Calculated properties

According to rev-vdW-DF2, RuNi2Cu2 (R-3m) has a mean density of states in a window of roughly ±0.2 eV centred on EF of 0.863 states/eV per atom.

At the PBEsol level, the (0001) FeCu2Al4 surface (R-3m, no. 166) (d_slab = 13.2 Å) shows a mean density of states in a window of roughly ±0.2 eV centred on EF of 0.415 states/eV per atom, a degree of spin polarisation around EF of 32.76 % and a highest spin magnetic moment among all atomic sites of 0.692 μB.

According to HSE06, the (11-20) surface of NbPtCu (P-6m2) (10.8 Å film) has a mean density of states in a window of roughly ±0.2 eV centred on EF of 0.646 states/eV per atom.

At the r2SCAN+SOC level, the (100) SrIr2As2 surface (I4/mmm, no. 139) (d_slab = 6.1 Å) shows a mean density of states in a window of roughly ±0.2 eV centred on EF of 0.548 states/eV per atom.